Simulation summary

1. Co7TaTiHf5CaSb7As (R3m, rhombohedral), temperature: 300: Boltzmann equation in the hybrid HSE06 mean width of the phonons, as a share of their frequency, in HSE06 at 300 K 0.6 %, share of the lattice thermal conductivity that is tunnelling between modes at 300 K by the Boltzmann equation in HSE06 4.04 %
2. HfS3 (P21/m, monoclinic), temperature: 300: Boltzmann equation in PET-MAD, on a structure that the potential relaxed and DFT didn't share of the lattice thermal conductivity that is tunnelling between modes at 300 K by the Boltzmann equation in a learned potential 1.00 %, share of the heat-carrying phonons' scattering that is by four-phonon collisions at 300 K by the Boltzmann equation in a learned potential 9.0 %, free path beyond which half of the heat is carried at 300 K by the Boltzmann equation in a learned potential 86.9 nm, lattice thermal conductivity along a at 300 K by the Boltzmann equation in a learned potential 9.20 W/(m K), lattice thermal conductivity along b at 300 K by the Boltzmann equation in a learned potential 21.50 W/(m K), lattice thermal conductivity along c at 300 K by the Boltzmann equation in a learned potential 0.86 W/(m K)
3. Al3Ti2Hf2 (P6/mmm, hexagonal): r2SCAN, Reuss's bound at 300 K Reuss bulk modulus at 300 K by r2SCAN 119.8 GPa
4. Sc2RuSi (Fm-3m): r2SCAN meta-GGA magnetic moment 0.0 μB/atom
5. CuNOF4 (C2/m): r2SCAN+rVV10 magnetic moment 0.0 μB/atom
6. ZnHg3Mg4Li8P8 (Pm, monoclinic): r2SCAN meta-GGA volume 18 Å³/atom
7. stannite-type CdCu2SiTe4, temperature: 300, bands: hse06, carriers: holes, doping: 19: phonons at Γ and the response to a field (r2SCAN) static permittivity, as AMSET was given it 12.7, polar phonon's effective energy 19 meV
8. Be3V2O8 (C2), (010) surface: r2SCAN meta-GGA surface energy 0.6 J/m2
9. BiLiS2 (R-3m, rhombohedral): r2SCAN meta-GGA static dielectric constant 181
10. ScYO3 (P63cm, hexagonal), temperature: 300: Boltzmann equation in PET-MAD, on a structure that the potential relaxed and DFT didn't mean lattice thermal conductivity at 300 K by the Boltzmann equation in a learned potential 10.55 W/(m K), lattice thermal conductivity in its best direction at 300 K by the Boltzmann equation in a learned potential 10.59 W/(m K), lattice thermal conductivity in its worst direction at 300 K by the Boltzmann equation in a learned potential 10.47 W/(m K), ratio of the best direction's lattice thermal conductivity to the worst's at 300 K by the Boltzmann equation in a learned potential 1.01, mean lattice thermal conductivity with one isotope of each element at 300 K by the Boltzmann equation in a learned potential 10.66 W/(m K), mean width of the phonons, as a share of their frequency, at 300 K by the Boltzmann equation in a learned potential 1.76 % [measured: ScYO3 (cubic sesquioxide, Ia-3): thermal conductivity 4.1 W/(m K) (single crystal, undoped)]
11. Sn2ThN (Cmcm, orthorhombic): r2SCAN+rVV10 density 8.28 g/cm³, energy above competing phases 98 meV/atom, cohesive energy 5.47 eV/atom, states at Fermi level 0.38 per eV per atom
12. TaAlNa2O5 (Cc, monoclinic): r2SCAN meta-GGA bulk modulus 118 GPa
13. NbZr2Sc5P8 (R3m, rhombohedral): r2SCAN meta-GGA density 4.25 g/cm³, energy above competing phases 72 meV/atom, cohesive energy 5.59 eV/atom, states at Fermi level 0.21 per eV per atom
14. ScCrTeO6 (P-31c): r2SCAN+U shear modulus 97 GPa, Young's modulus 246 GPa
15. In3CdAsSe4 (R3m, rhombohedral): an optimally tuned hybrid (PBE-based, with a spin-orbit correction) calculated excess of the least direct gap over the band gap, by the optimally tuned hybrid 0.00 eV
16. Nb2H3 (Fdd2, orthorhombic), spin-orbit: if heavy: isotropic Eliashberg theory in r2SCAN superconducting temperature by isotropic Eliashberg theory 13.3 K
17. MgTe (Fm-3m), temperature: 900, bands: hse06, carriers: electrons, doping: 19: strained cells' levels (r2SCAN, without spin-orbit coupling) electrons' deformation potential 2.4 eV
18. Sc2Ti5Ge2N10 (P-3m1): r2SCAN+rVV10 contrast of the reflectance between polarisations at 633 nm 5 points, mean ε2 of the transitions between bands from 800 to 2500 nm 15.8, mean absorption of a small sphere in water from 700 to 1350 nm 27.1 μm² per μm³, mean absorption of a small sphere in water from 400 to 700 nm 12.3 μm² per μm³
19. Ge2SeS (Pmc21, orthorhombic), temperature: 900, bands: hse06, carriers: electrons, doping: 19: AMSET without the carriers' screening of phonons (r2SCAN's bands fitted to HSE06's, with spin-orbit coupling) Seebeck coefficient with 10¹⁹ electrons per cm³ at 900 K by AMSET -506 μV/K, peak power factor with electrons at 900 K by AMSET 36.6 μW/(cm K²), peak power factor with electrons at 900 K by AMSET along the best axis 52.1 μW/(cm K²), ratio of the best axis's peak power factor with electrons at 900 K by AMSET to the worst axis's at that doping 2.2, peak figure of merit with electrons at 900 K for an assumed lattice 1.60
20. CuCsO2 (R-3, rhombohedral): r2SCAN+U calculated least direct gap 0.90 eV
21. Cs2VSe3 (Cmcm), (001) surface: r2SCAN meta-GGA (remark: may be polar) surface energy 0.6 J/m2
22. PbTi2GeW2O12 (Pc, monoclinic): HSE06 hybrid DFT calculated band gap 2.6 eV
23. alpha-CaF2: PBE0, of the electrons alone, at long wavelengths birefringence 0.000, refractive index 1.451 [measured: refractive index 1.434 (fluorite, visible light); CaF2 (Fm-3m): size of the birefringence 0.0025 (evaporated film, from columnar microstructure, optic axis normal to film)]
24. Cs3Y2ScSe3S3 (Cm): Meep, on r2SCAN with the gap of HSE06 wire-grid extinction ratio at 193 nm 39.9 dB, wire-grid transmittance at 193 nm 26 %
25. RbTlEr4Ta2W4O24 (C2): PBE0, of the electrons alone, at long wavelengths birefringence 0.072, refractive index 1.951
26. C5H8ON2F4 (C2/c, monoclinic), (130) facet: r2SCAN+rVV10 surface energy 0.2 J/m2
27. KHTe (Pbca, orthorhombic), (100) facet: r2SCAN+rVV10 surface energy 0.2 J/m2
28. V2O5 (C2/m): r2SCAN+rVV10 formation energy -2.5 eV/atom [measured: V2O5 (Pmmn): formation enthalpy -373 kcal/mol, or -2.31 eV/atom (298 K)]
29. TaTiO4 (I-4m2, tetragonal): GGA-PBEsol formation energy -2.9 eV/atom
30. Sc2Ca2N3 (R-3m, rhombohedral), spin-orbit: if heavy: phonons alone in r2SCAN, at 300 K phonon-limited resistivity at 300 K in r2SCAN, with any correction for spin-orbit coupling 6.11 μΩ cm, mean free path of electrons at 300 K in r2SCAN, with any correction for spin-orbit coupling 90.8 nm
31. Pd5Mg3Li13Ge5Te3 (R3m, rhombohedral): r2SCAN+rVV10, from the optical spectrum plasma energy of the free electrons 3.73 eV
32. Al2Y2C3 (R-3m, rhombohedral), temperature: 600, bands: hse06, doping: 20: Boltzmann transport at a constant relaxation time (r2SCAN's bands fitted to HSE06's, with spin-orbit coupling) Seebeck coefficient with 10²⁰ electrons per cm³ at 600 K from the bands alone -169 μV/K, conductivity mass with 10²⁰ electrons per cm³ at 600 K 0.28 mₑ, complexity factor with 10²⁰ electrons per cm³ at 600 K 4.7, peak power factor with electrons at 600 K for 10 fs 29.8 μW/(cm K²), peak power factor with electrons at 600 K for 10 fs along the best axis 39.5 μW/(cm K²), ratio of the best axis's peak power factor with electrons at 600 K to the worst axis's at that doping 3.8